Q: What does r²SCAN give for a neutral V_O center in BaAg3ZnTa3O12 (R-3, rhombohedral)?
A: The net magnetic moment of the vacancy supercell relative to the pristine supercell is -2.05 μ_B.

Q: What does r2SCAN+rVV10 give for a neutral V_Cu center in Hf5Pt2Cu3In3Sn2 (Cm, monoclinic)?
A: The net magnetic moment of the vacancy supercell relative to the pristine supercell is 0.00 μ_B.